Computed values

* K2NaNbO4 in I-4, (100) surface, 8.6 Å film: PBEsol ionisation energy 4.52 eV
* PbCd3Se2S2 in Cm: optB86b-vdW (remark: doubtful: it includes the strain energy of another functional's geometry) E_form -0.56 eV/atom
* (010)-oriented monoclinic NaNiO2 surface in P2_1/c, film thickness 7.5 Å: HSE06 work function 4.06 eV
* (001)-oriented monoclinic ScSe2 surface in C2/m, film thickness 5.2 Å: PBEsol calculated Eg 0.88 eV
* (10-10)-oriented hexagonal La6GaSb2 surface in P-62m, film thickness 7.4 Å: r2SCAN surface energy 0.87 J/m2
* Zn4Al3 in P63/m, (0001) surface, 6.9 Å film: PBEsol calculated Eg 0.00 eV
* orthorhombic HfVO4 in Pmc2_1: PBEsol net spin moment 0.17 Bohr magnetons per atom
* (100)-oriented tetragonal Ti2Ag surface in I4/mmm, film thickness 5.8 Å: r²SCAN+D3(BJ) surface energy 2.31 J/m2
* monoclinic ZrTiN in C2/m: r2SCAN volume per atom 14.4 Å^3/atom
* Mg3Ga, slab cut parallel to the (111) plane, ca. 12 Å thick, outermost gallium exchanged for yttrium: SCAN+rVV10 D(E) averaged from about 0.2 eV below to about 0.2 eV above EF 0.660 states/eV per atom
* orthorhombic V2RhPt in Cmmm: LDA D(E) averaged from about 0.4 eV below to about 0.4 eV above EF 0.919 states/eV per atom
* K3CrH6 in Fm-3m, (110) surface, 5.9 Å film: BLYP ionisation energy 2.76 eV
* rhombohedral Ba2NiCu in R3m, neutral antisite Cu on the Ni sublattice, 28-site supercell: r2SCAN D(E) averaged from about 0.4 eV below to about 0.4 eV above EF 0.816 states/eV per atom
* CaPtH4, slab cut parallel to the (001) plane, roughly 10 angstroms thick, using the ordered phase's crystallographic axes, outermost hydrogen atoms replaced by bromine: PBEsol D(E) averaged from about 0.2 eV below to about 0.2 eV above EF 0.212 states/eV per atom
* hexagonal Y3FeAl3Si2 in P-62m: LDA D(E) averaged from about 0.4 eV below to about 0.4 eV above EF 0.524 states/eV per atom
* Cd2HgZn2Te5 in Cm, neutral Cd vacancy (site 2 of 2), 30-atom cell, from the pure elements: optB86b-vdW (remark: doubtful: it includes the strain energy of another functional's geometry) defect formation enthalpy ΔHf 1.76 eV